Simulation summary

Compound & Case & Functional & Remark & Defect level (+1/-1) above E$_V$ of a-In$_2$O$_3$ [eV] & Conduction band minimum of amorphous In$_2$O$_3$ minus the (+1/-1) charge transition level [eV] & Defect level (+1/-1) above E$_V$ of a-HfO$_2$ [eV] & Conduction band minimum of amorphous HfO$_2$ minus the (+1/-1) charge transition level [eV] \\
\hline
hydrogen interstitial close to the amorphous HfO$_2$/amorphous In$_2$O$_3$ interface & 1.7 Å into the amorphous In2O3 from interface 2, bonded to 1 O at charge +1, bonded to 2 In at charge -1 & HSE06 hybrid DFT & one site in one model; one charge is only metastable; this method missed its lab check & 3.81 & -1.77 & 3.84 & 1.72 \\